Computed values

We ran r2SCAN, from the Fermi surface on TaMoSe4 [P-6m2, hexagonal] and found that its ⟨ωp⟩ is 1.99 eV.

When Sr2Pd3P3 [Immm, orthorhombic] is calculated with r2SCAN, from the Fermi surface, the ⟨ωp⟩ is 3.09 eV.

When Lu3Ni2Ir4B3 [C222, orthorhombic] is calculated with r2SCAN, from the Fermi surface, the ⟨ωp⟩ is 2.58 eV.

We ran r2SCAN, from the Fermi surface on TiO [P-62m, hexagonal] and found that its ⟨ωp⟩ is 1.92 eV.

We ran r2SCAN+rVV10, from the Fermi surface on YCuAs2 [P4/nmm, tetragonal] and found that its ⟨ωp⟩ is 5.46 eV.

When Zr2SeS2 [C2/m, monoclinic] is calculated with r2SCAN, from the Fermi surface, the ⟨ωp⟩ is 3.59 eV.

When Cu3Au-type VPt3 is calculated with r2SCAN, from the Fermi surface, the ⟨ωp⟩ is 4.63 eV.

When Sr3N [P6_3/mcm, hexagonal] is calculated with r2SCAN, from the Fermi surface, the ⟨ωp⟩ is 2.82 eV.

When Sc2Zr3Si3 [P63/mcm] is calculated with r2SCAN, from the Fermi surface, the ⟨ωp⟩ is 2.10 eV.

When Ca7Zn4Ga4 [P-43m] is calculated with r2SCAN+rVV10, from the Fermi surface, the ⟨ωp⟩ is 0.90 eV.

We ran r2SCAN+rVV10, from the Fermi surface on Li5Pt2 [Cmmm] and found that its ⟨ωp⟩ is 5.65 eV.

When V3Ga2Al7 [I4/mmm, tetragonal] is calculated with r2SCAN, from the Fermi surface, the ⟨ωp⟩ is 1.11 eV.

When RhSe3 [C2/m, monoclinic] is calculated with r2SCAN+D4, from the Fermi surface, the ⟨ωp⟩ is 1.61 eV.

When CoPtCu2Au7O2 [R3m, rhombohedral] is calculated with r2SCAN+rVV10, from the Fermi surface, the ⟨ωp⟩ is 5.90 eV.

We ran r2SCAN, from the Fermi surface on YFeSi [P4/nmm, tetragonal] and found that its ⟨ωp⟩ is 2.24 eV.

When MgHgCd [P4mm, tetragonal] is calculated with r2SCAN, from the Fermi surface, the ⟨ωp⟩ is 8.26 eV.